Simulation summary

crystal & theory & remark & result \\
\hline
interface of β-Al0.75Ga1.25O3 with β-In0.25Ga1.75O3 on β-Ga2O3(001) & a dielectric-dependent hybrid + spin-orbit coupling & this method failed a lab check: barrier for holes & hole barrier from the first layer into the second -0.0362 eV \\
interface of AlAs0.75P0.25 with germanium on GaAs(110) & HSE06 + spin-orbit coupling & - & hole barrier from the first layer into the second -1.34 eV; calculated first layer's gap 1.98 eV; calculated second layer's gap 0.711 eV \\
interface of Al0.1875Ga0.8125N with In0.125Al0.125Ga0.75N on Al0.1875Ga0.8125N(10−10) & HSE06 + spin-orbit coupling & this method failed a lab check: barrier for holes & hole barrier from the first layer into the second -0.200 eV \\
interface of strontium zirconate with barium titanate on LaScO3(001) & a dielectric-dependent hybrid + spin-orbit coupling & - & hole barrier from the first layer into the second -0.929 eV; calculated first layer's gap 5.90 eV; calculated second layer's gap 3.10 eV \\